crystal, symmetry, theory, result
CaMgZn₂Bi₂N₆, P1, PBEsol, "VRH shear modulus G 41.41 GPa; Hill Young's modulus EH 110.5 GPa; max. Γ phonon freq. (computed cell) 625.3 1/cm; mixing enthalpy with respect to P1 CaMg₃Bi₂N₆ and P1 CaZn₃Bi₂N₆ -2.412 meV atom⁻¹; Voigt-Reuss-Hill Poisson ratio ν_VRH 0.334; speed of sound (longitudinal, polycrystalline) 5.053 km/s"
BaCa₈As₂P₄, P1, MACE-MPA-0 (machine-learned potential), "VRH shear modulus G 21.16 GPa; Hill Young's modulus EH 54.05 GPa; max. Γ phonon freq. (computed cell) 255.1 1/cm; mixing enthalpy with respect to R3̄ BaCa₈As₆ and R3̄ BaCa₈P₆ 4.227 meV atom⁻¹; Voigt-Reuss-Hill Poisson ratio ν_VRH 0.277; speed of sound (longitudinal, polycrystalline) 4.934 km/s"
ZrTe2, C2/m, PET-OMAD-S (machine-learned potential), "VRH shear modulus G 27.38 GPa; Hill Young's modulus EH 66.75 GPa; Voigt-Reuss-Hill Poisson ratio ν_VRH 0.219; speed of sound (longitudinal, polycrystalline) 3.391 km/s; S-wave velocity of the polycrystalline material 2.034 km/s; θD from elastic constants 218.1 K"
CdZn3O4, R-3m, r²SCAN, VRH shear modulus G 64.17 GPa; Hill Young's modulus EH 172.0 GPa; single-crystal elastic constant C11 267.5 GPa; single-crystal elastic constant C12 141.6 GPa; single-crystal elastic constant C13 125.4 GPa